| Formula | Case | Method | Remark | Binding energy to the surface (negative if bound) [eV] |
|---|---|---|---|---|
| MoOF4 on Si-precovered Mo(110) (10.7 Si/nm²) | cell cross-section 1.12 nm^2 | RPBE//rev-vdW-DF2 | the same calculation in rev-vdW-DF2 missed its lab check on clean surfaces | -0.23 |
| CH3CH2I adsorbate on Ru(0001) predosed with 1.3 cod per square nanometre | 1.59 nm² cell, cod: 1,5-cyclooctadiene | rev-vdW-DF2 | this method missed its lab check on clean surfaces | -1.22 |